{"compound": "amorphous ternary oxide containing gallium and zinc in a mole ratio of 1 to 2", "system": "Zn atom (with a share of the trapped electrons; neighbours O at 2.07, 2.07 and 2.15 Å; nearest metal Ga at 2.39 Å; 3.21 Å from the defect) at an O vacancy holding one H (charge -1; as H on metal; the missing O was bonded to 2 Ga and 2 Zn; nearest metals Ga at 1.8 Å, Zn at 2.6 Å, Zn at 2.8 Å, Zn at 3.3 Å and Zn at 3.4 Å)", "method": "LAK ΔSCF on r²SCAN geometries", "remark": "not checked against measurements; a learned potential made the glass; metals trap two of the electrons, and in HSE06 such forms are almost never as stable as charge +1; includes a lasting rearrangement of the glass; without the cell's charged background, about 0.2 eV higher per unit of positive charge", "core-level Zn 2p binding-energy shift (relative to its element's mean in the defect-free film) [eV]": -0.32}
{"compound": "the aqueous equilibrium [Ni(C2O4)(H2O)4] ⇌ [Ni(C2O4)(OH)(H2O)3]⁻ + H⁺", "system": "ligand, in any protonation state: oxalate", "method": "PBE0-D3(BJ)/SMD//B3LYP-D4 with no outer waters and a literature proton hydration energy", "remark": "the same calculation in ωB97M-V/SMD missed its lab check; the method's mean absolute error on like measurements is 4.1 log units", "pKa at 25 °C": 14.4}
{"compound": "bare Pt(111)", "system": "3-hexyne adsorbed, 1.07 nm² cell, gas at 10 Pa", "method": "transition-state theory on rev-vdW-DF2//r²SCAN+rVV10", "remark": "this method missed its lab check on desorption; its electronic state is in doubt", "log10 of the equilibrium fractional coverage by the intact molecule, ignoring reactions (250 °C)": 0.0}
{"compound": "clean Cu(111)", "system": "C atom (bonded to H and 2 C; one of 2 alike) of intact adsorbed thiophene, coverage 1.14 per nm²", "method": "r²SCAN on r²SCAN+rVV10 geometries", "Bader charge of C (ground state) [e]": 0.02, "Bader charge of C (with the core hole, counting its charge) [e]": -1.25, "adsorbate's gain of Bader electrons with the core hole (which overstates the charge transfer)": 0.70}
{"compound": "aqueous oxidation of the Si-H bond of Si(SiH3)(NH2)(OH)-H (a cluster model of silicon with nitrogen) by HO2⁻", "system": "3 further explicit waters, etchant at 1 mol/L, multistep oxidation", "method": "ωB97M-V/SMD//B3LYP-D4", "remark": "this method missed its lab check; the change with temperature is unreliable; probably overstates the barrier, as another protonated group would leave first; probably too high, as this functional overestimates saddles with a long O-O bond", "Gibbs energy barrier at 80 °C (largest rise from the reactants or any minimum reached first, even off the path) [kJ/mol]": 61.7, "log10 of the Eyring rate per bond in s⁻¹ (80 °C, 1 mol/L of etchant)": 3.7}
{"compound": "the aqueous cleavage of the Si-N bond of SiF-NH at a corner of the cage Si4(NH)6, whose other corners bear H (a cluster model of silicon nitride) by water (helped by H3PO4)", "system": "3 further explicit waters, etchant at 1 mol/L, an alternative to the lowest path found, associative path", "method": "ωB97M-V/C-PCM//B3LYP-D4", "remark": "this method missed its lab check; ωB97M-V's Si-N barriers are far below those from measured etch rates", "Gibbs energy barrier at 25 °C (largest rise from the reactants or any minimum reached first) [kJ/mol]": 33.7}
{"compound": "Be2Nb3", "space_group": "P4/mbm", "method": "DFT (r2SCAN)", "remark": "not checked against measurements", "share of the Fermi surface area (open sheets) [%]": 49, "share of the Fermi surface area (closed hole pockets) [%]": 49}
{"compound": "CCHCHCCHCC* → CCHCHC* + CHCC* on Mo(110)", "method": "RPBE//rev-vdW-DF2", "activation barrier from the adsorbed reactant [eV]": 1.15}